DFT results

formula & case & theory & remark & quadrupole coupling C_Q of ⁷¹Ga [MHz] & field-gradient asymmetry η \\
\hline
low-density a-InGaZnO4 (ρ = 4.75 g/cm³) & Ga atom (bonded to 4 O at 1.81 to 1.95 Å) (the lower in coupling of 2 such), quenched sample no. 4, free of defects & DFT (r2SCAN) & such values missed their lab check; a learned potential made the glass & 22.3 & 0.20 \\